{"compound": "the gas-phase protolysis Ru(CH2CHCH2)2(cod) + HI → Ru(CH2CHCH2)(cod)I + CH3CHCH2", "system": "cod: 1,5-cyclooctadiene", "method": "ωB97X-D3(BJ)", "distance between the newly bonded Ru and I atoms in the first product [angstrom]": 2.67, "Mayer bond order of the new Ru-I bond in the first product": 0.89, "Hirshfeld charge of Ru in the first product [e]": 0.41, "r(H–C) for the bond formed in the second product [angstrom]": 1.10, "Mayer bond order of the new H-C bond in the second product": 0.96}